Computed values

Compound  System  Method  Initial-state Bader charge of Mo (no core hole) [e]  Final-state partial charge on Mo from Bader analysis, including the charge of the core hole [e]
bare (110)-oriented molybdenum surface  surface Mo atom (bonded to 10 Mo, and to 2 C of the adsorbate; level with the adsorbate-free surface's top heavy atom; one of 3 alike) beside intact adsorbed benzaldehyde, at a coverage of 0.89/nm²  r2SCAN on r2SCAN+rVV10 geometries  0.33  -0.13